Simulation summary

Ti₂V₁₃W₁₂ in I4/mmm, No. 139 (two dopants in close proximity) was studied in DFT (PBEsol), where its density of states within about 0.4 eV of the Fermi energy equals 1.064 states/eV per atom and its pair association energy (negative favors association) equals -0.036 eV.